DFT results

substitutional Al at the Σ5(310)[001] symmetric tilt grain boundary in fcc Cu, one Al atom per 0.20 nm² of boundary, pulled along its normal at 0 K with the lateral lattice held, 40-site bicrystal 3.6 Å across at its narrowest with boundaries 12 Å apart, strain counted from the clean bicrystal's length, tension positive; RPBE (remark: not fully relaxed); normal stress (at 16.5% strain): 9.1 GPa; normal stress (at 18% strain): 9.0 GPa; normal stress (at 21% strain): 9.0 GPa; normal stress (at 24% strain): 8.6 GPa